Calculated properties

[PBEsol + SOC] Cr2 Ta1 [Fd-3m]: plasma energy = 3.7 eV, root mean square Fermi speed = 0.24 ×10⁶ m/s, coupling weighted logarithmic mean phonon energy = 22 meV, coupling weighted root mean square phonon energy = 26 meV, lambda times mean square phonon energy = 510 meV², phonon energy below which half of lambda lies = 27 meV
[r2SCAN meta-GGA] Mo3 Nb2 Ta1 [P4/mmm]: plasma energy (a) = 8.1 eV, plasma energy (c) = 7.4 eV
[r2SCAN meta-GGA] Ir2 Ta5 Ti1 [P-4m2]: plasma energy = 3.9 eV, root mean square Fermi speed = 0.42 ×10⁶ m/s, states of both spins at Fermi level = 0.55 per eV per atom, electron phonon coupling lambda = 0.35, transport electron phonon coupling = 0.38, phonon energy below which half of the transport coupling lies = 17 meV
[PBEsol + SOC] antiperovskite Y3SnC: plasma energy = 3.1 eV, root mean square Fermi speed = 0.45 ×10⁶ m/s, states of both spins at Fermi level = 0.41 per eV per atom, electron phonon coupling lambda = 0.22, transport electron phonon coupling = 0.25, phonon energy below which half of the transport coupling lies = 18 meV